{"formula": "saddle point for the gas-phase SiHCl2OCH3 + CH3OH → SiCl2(OCH3)2 + H2 protonolysis reaction", "case": "singlet path", "xc": "ωB97X-D3(BJ)", "abs(ν_imag) [cm⁻¹]": 1312, "silicon–hydrogen interatomic distance for the additional bond joining the reactants [Å]": 1.85, "Mayer bond order of the additional Si–H bond between the two reactants": 0.19, "q_Hirshfeld (first reactant fragment) [e]": -0.15}
{"formula": "the transition state of the gas-phase abstraction Sc(Me-amd)Cp2 + CH3 → Sc(CH3NC(CH2)NCH3)Cp2 + CH4", "case": "doublet path; Me-amd: N,N'-dimethylacetamidinate", "xc": "ωB97X-D3(BJ)", "abs(ν_imag) [cm⁻¹]": 1741, "q_Hirshfeld (first reactant fragment) [e]": -0.02, "spin density summed over the first reactant's atoms": 0.47}
{"formula": "the transition state of the gas-phase insertion RhH(CO)4 + SiHCl → Rh(SiH2Cl)(CO)4", "case": "singlet path", "xc": "ωB97X-D3(BJ)", "abs(ν_imag) [cm⁻¹]": 725, "carbon–silicon interatomic distance for the additional bond joining the reactants [Å]": 2.97, "Mayer bond order of the additional C–Si bond between the two reactants": 0.18, "q_Hirshfeld (first reactant fragment) [e]": 0.14}
{"formula": "the first transition state in the aqueous cleavage of the Hf-O bond of Hf(OH)3-OHf(OH)3 (a cluster model of HfO2) by H2O2 (keeping its O-O bond)", "case": "3 further explicit waters, etchant at 1 mol/L, a path on which the metal first binds the new group; at this point: Hf-O forms", "xc": "B3LYP-D4/C-PCM", "magnitude of the unstable-mode frequency [cm⁻¹]": 178, "hafnium–oxygen separation along the forming bond [Å]": 2.690}
{"formula": "saddle point on the gas-phase silylation path Sc(N(CH3)2)3 + Si2H6 → Sc(N(CH3)2)2(SiH3) + SiH3N(CH3)2", "case": "singlet path, step 2 of 2", "xc": "ωB97X-D3(BJ)", "abs(ν_imag) [cm⁻¹]": 198, "scandium–silicon interatomic distance for the additional bond joining the reactants [Å]": 3.04, "Mayer bond order of the additional Sc–Si bond between the two reactants": 0.16, "scandium–hydrogen interatomic distance for the additional bond joining the reactants [Å]": 2.26, "Mayer bond order of the additional Sc–H bond between the two reactants": 0.19, "q_Hirshfeld (first reactant fragment) [e]": 0.11}
{"formula": "first transition state in the aqueous cleavage of the Ti-N bond of Ti(OOH)(OH)2-NHTi(OH)3 (a cluster model of titanium nitride in peroxide) by F⁻", "case": "3 further explicit waters, etchant at 1 mol/L, a path on which the metal first binds the new group; at this point: Ti-F forms", "xc": "B3LYP-D4/C-PCM", "magnitude of the unstable-mode frequency [cm⁻¹]": 76, "titanium–fluorine separation along the forming bond [Å]": 2.293, "angle between the incoming and leaving groups at the reaction center [deg]": 102}
{"formula": "Zn(CH3)2 + Cl → Zn(CH2)(CH3) + HCl abstraction transition state in the gas phase", "case": "doublet path", "xc": "ωB97X-D3(BJ)", "abs(ν_imag) [cm⁻¹]": 885, "carbon–chlorine interatomic distance for the additional bond joining the reactants [Å]": 2.86, "Mayer bond order of the additional C–Cl bond between the two reactants": 0.12, "q_Hirshfeld (first reactant fragment) [e]": 0.23, "spin density summed over the first reactant's atoms": 0.65}
{"formula": "saddle point for the gas-phase TaF5 + PH3 → Ta(PH2)F4 + HF protonolysis reaction", "case": "singlet path", "xc": "ωB97X-D3(BJ)", "abs(ν_imag) [cm⁻¹]": 617, "q_Hirshfeld (first reactant fragment) [e]": -0.13}